First-principles data

CuGaOS (space group #14) | M06-HF | computed band gap 7.57 eV
Mo-Mn-Al compound MoMn₂Al₅ (space group #139), uniaxial [100] strain of -3% | PBEsol+DMFT | computed band gap 0.00 eV
Br₆C₆ (space group #14), +1.5% (100) biaxial strain | r²SCAN50 | computed band gap 6.27 eV
BeCd₃S₂Te₂ (space group #160) | HISS | computed band gap 1.34 eV